Calculations on a surface Al atom (bonded to 3 O, and to Cl of the adsorbate; 0.5 Å above the adsorbate-free surface's top heavy atom) beside reacted SiCl4 (split into Cl3Si (on Al and O) and Cl (on Al)) on clean α-Al₂O₃(0001) (θ = 0.73 nm⁻²) with HSE06 ΔSCF on r²SCAN+rVV10 geometries (remark: its lab check passed, but had no case like this; its calibration, in a metal, may not carry over; other products may be lower) yield a core-level Al 2p3/2 binding energy (from the vacuum level of the adsorbate-free surface, calibrated to one measured line) of 77.77 eV.
With LAK on r²SCAN geometries, we obtain for an In atom (bonded to 4 O and 1 H; to 5 O without the defect; 2.00 Å from the defect) at an O vacancy holding one H (charge -1; as H on metal; the missing O was bonded to 2 In and 2 Zn; nearest metals Zn at 1.9 Å, In at 2.1 Å, In at 2.1 Å, Zn at 2.5 Å and In at 3.2 Å) in amorphous In-Ga-Zn oxide (In:Ga:Zn = 5:1:6) (remark: such values missed their lab check, which had only other elements; a learned potential made the glass; it may ionize in a larger cell; metals trap two of the electrons, and in HSE06 such forms are almost never as stable as charge +1) a quadrupole coupling C_Q of ¹¹⁵In of -250 MHz.
With ωB97M-V/SMD//B3LYP-D4, we obtain for the second intermediate in the aqueous cleavage of the Si-Si bond of Si(SiH3)(OH)2-SiH3 (a cluster model of silicon) by HF2⁻ (3 further explicit waters, etchant at 1 mol/L, associative path; at this point: with the bond broken and a new group on the center) an intrinsic atomic orbital charge on the central Si of 1.57 e, an intrinsic atomic orbital charge on the leaving Si of -0.26 e and a Si-F Wiberg bond order (new bond) of 0.60.
Calculations on a surface Hf atom (bonded to 4 O, and to N of the adsorbate; 0.8 Å below the adsorbate-free surface's top heavy atom) beside intact adsorbed pyridine on bare m-HfO₂(001) surface (θ = 0.95 nm⁻²) with HSE06 ΔSCF on r²SCAN+rVV10 geometries (remark: its lab check passed, but had no case like this; the surface is metastable, as it has a lower form; a bond of the surface opens; less sure for a transition metal in a compound) yield a core-level Hf 4f7/2 binding-energy shift (relative to the substrate's own line) of 0.08 eV.
With PBE0-D3(BJ), we obtain for the gas-phase reaction cyclo[C(CH2)CHCHCHCH] → cyclo[C(CH)CHCHCHCH] + H a reaction enthalpy at 298 K of 455.2 kJ/mol and a reaction entropy at 298 K and 1 bar of 126 J/(mol K).
With PBE0-D3(BJ)/SMD//B3LYP-D4, we obtain for the aqueous cleavage of the Si-Si bond of Si(OSiH3)3-SiH3 (a cluster model of silicon under its native oxide) by water (associative mechanism, in pure water, 3 extra water molecules treated explicitly) (remark: this method missed its lab check) a Gibbs energy of the third intermediate relative to the separated reactants (with the bond broken and a new group on the center, 25 °C) of 79.4 kJ/mol and a Gibbs energy of the product complex relative to the separated reactants (25 °C) of -79.3 kJ/mol.
Calculations on a MoSe₂/WSe₂/WSe₂ trilayer with AbA BaB AbA stacking (bottom to top) (bottom-up stacking notation, uppercase anions, strained into a commensurate 1×1 cell) with rev-vdW-DF2 with spin-orbit coupling (remark: not checked against measurements) yield a valence band maximum relative to the vacuum above (at K) of -5.091 eV, a share of the valence band maximum on layer 1 from the bottom of 0.00 %, a share of the valence band maximum on layer 2 from the bottom of 2 %, a share of the valence band maximum on layer 3 from the bottom of 98 %, a conduction band minimum relative to the vacuum above (at 0.53 of the way from Γ to K) of -4.129 eV and a share of the conduction band minimum on layer 1 from the bottom of 48 %.
With ωB97X-D3(BJ), we obtain for the gas-phase protolysis MoF6 + (CH3)2NNH2 → Mo(CH3N(CH3)NH)F5 + HF a reaction entropy at 298 K and 1 bar of -24.0 J/(mol K) and a zero-point contribution to the reaction enthalpy of -5.0 kJ/mol.
Calculations on gaseous SiCl3CH2CHCH2 with ωB97X-D3(BJ) yield a dipole moment of 1.86 D.
Calculations on gaseous PtF4 (name: platinum tetrafluoride) with B2GP-PLYP-D3(BJ)//ωB97X-D3(BJ) (remark: the singlet is spin-contaminated, so the true gap is probably about twice this) yield an electronic energy of the singlet relative to the triplet of 0.32 eV.
With RPBE-D3//r²SCAN+rVV10, we obtain for Br2 adsorbed on bare Ge(100), with buckled dimers (p(2×2)) (coverage 0.78 per nm², intact) (remark: the same calculation in r2SCAN+rVV10 missed its lab check; the gap nearly closes, so it's sensitive to the cell and method; at best metastable, as a reacted form is lower in r2SCAN+rVV10) an adsorption energy (negative if bound) of -0.89 eV.
Calculations on the aqueous cleavage of the Ge-Ge bond of Ge(GeH3)(OH)2-GeH3 (a cluster model of germanium) by HF with acetic acid (with 3 extra water molecules treated explicitly, 1 mol L⁻¹ preassembled etchant, via an associative pathway) with ωB97M-V/SMD//B3LYP-D4 (remark: this method missed its lab check) yield an electronic energy of the product complex relative to the separated reactants of -65.4 kJ/mol.
With rev-vdW-DF2 on r²SCAN+rVV10 geometries, we obtain for Al adatom on a free-standing 1T-PtS₂ monolayer with a nearest-neighbour S divacancy across the layer, one vacancy in the top and one in the bottom face (remark: not checked against measurements; the empty opening is metastable; a trap on the path costs more to leave; leaving the opening costs more) a barrier to pass through the sheet from where it lands of 0.53 eV.
With PBEsol, we obtain for a single Mo adatom on Ir(111) covered by one pseudomorphic Rh layer (remark: the same calculation in r2SCAN+rVV10 missed its lab check on metal adatoms; the added element's arrangement is assumed) an adsorption energy from the free atom (negative if bound) of -5.509 eV.
With ωB97M-V//PBE0-D3(BJ), we obtain for the gas-phase reaction Al(dmap)I2 → Al(CH3)I2 + CH3N(CH3)CH2CHO (dmap: 1-dimethylamino-2-propoxide) (remark: this method missed its lab check on main-group barriers; the saddle lies below the separated products) an activation enthalpy at 298 K (one step) of 282.2 kJ/mol.
Calculations on monolayer H-MoTe2 on a polar monolayer of CuInP2S6 (√3×√3 on 1×1 cells, rotated by 30°, the polar layer strained to fit, as the polar layer's dipole switches from away from H-MoTe2 to toward it) with HSE06-D3(BJ) on r²SCAN+rVV10 geometries (remark: not checked against measurements) yield a change in the electrostatic potential step (vacuum above minus below) of 1.104 V.
Calculations on a Sn-on-Ti substitution in tetragonal PbTiO₃ [P4mm] with r²SCAN with HSE06 band edges (remark: a further charge may be stable) yield an only stable charge of 0.00 e.
With transition-state theory on rev-vdW-DF2//r²SCAN+rVV10, we obtain for the reaction OH* + nPrCOOH → C4H7O2* + H2O (nPrCOOH = butanoic acid) on amorphous SiO₂ with 4.1 OH/nm² (10 Pa gas pressure, 1.45 nm² cell) (remark: not checked against measurements; one patch of a glass that a learned potential made; the slab has a lower form) a Arrhenius activation energy of desorption of the gaseous product (250 °C) of 0.52 eV and a log10 of the rate constant of desorption of the gaseous product in s⁻¹ (250 °C) of 10.6.
With r2SCAN, we obtain for an O atom (neighbours Ga at 1.83 Å (which has 5 O), In at 2.08 Å (4 O), In at 2.18 Å (6 O); 3.08 Å from the defect) at an O vacancy (charge +1; the missing O was bonded to 4 In; nearest metals In at 1.9 Å, In at 2.2 Å, In at 2.3 Å, In at 2.4 Å and Ga at 3.4 Å) in amorphous In-Ga-Zn-O (In:Ga:Zn = 3:1:2) (remark: not checked against measurements; a learned potential made the glass; it may ionize in a larger cell) an isotropic ¹⁷O hyperfine coupling of -37.3 MHz, a principal ¹⁷O hyperfine value (smallest in size) of -24.6 MHz, a principal ¹⁷O hyperfine value (middle in size) of -24.8 MHz and a principal ¹⁷O hyperfine value (largest in size) of -62.6 MHz.
With r2SCAN, we obtain for a H–vacancy defect pair (Hᵢ–v_Sn) in rutile SnO₂ [P4₂/mnm] (charge -3, C1 but nearly Cs symmetry, local vibrational mode: the highest of 3 found about its light atoms, mainly a stretch of O-H) (remark: further local modes may be missing) a share of the mode's kinetic energy (on the defect's H) of 0.94, a share of the mode's kinetic energy (on an O 0.98 Å from the defect's H) of 0.06 and an angle of the motion from the c axis (for the defect's H) of 29 degrees.
Calculations on gaseous ZnMe(dmae) (name: (2-dimethylaminoethoxo)(methyl)zinc) with binary-encounter-Bethe (BEB) theory on Hartree-Fock orbitals with an ωB97M-V threshold (remark: not checked against measurements) yield an electron-impact ionization rate coefficient (Maxwellian electrons, kT = 2 eV) of 4.4e-16 m³/s, an electron-impact ionization rate coefficient (Maxwellian electrons, kT = 3 eV) of 3.4e-15 m³/s, an electron-impact ionization rate coefficient (Maxwellian electrons, kT = 5 eV) of 2.2e-14 m³/s and an electron-impact ionization rate coefficient (Maxwellian electrons, kT = 10 eV) of 1.2e-13 m³/s.
Calculations on the reaction S(g) → S(surface) on Cu(110) surface carrying 8.4 adsorbed sulfur atoms per nm², with no termination before adsorption (periodic surface cell, 0.72 nm² in area) with RPBE//r²SCAN+rVV10 (remark: r2SCAN+rVV10 missed its lab check; a rebuilt layer, which a real surface needn't reach) yield a mean reaction energy (from zero up to this coverage) of -3.86 eV.
With rev-vdW-DF2, we obtain for Cl adsorbed on Ni/Si-terminated NiSi(010) (axes b < a < c, 1.7 Cl atoms/nm², most stable site) a largest displacement of a host atom of 0.09 Å and a strain energy of the host lattice of 0.07 eV.
With r²SCAN-D4//PBE0-D3(BJ), we obtain for the gas-phase reaction TeI2 + H2O → TeI(OH) + HI (remark: not checked against measurements; the barrier from the reactants' complex may be much higher) an activation enthalpy at 298 K (one step, from separated reactants) of 121.7 kJ/mol.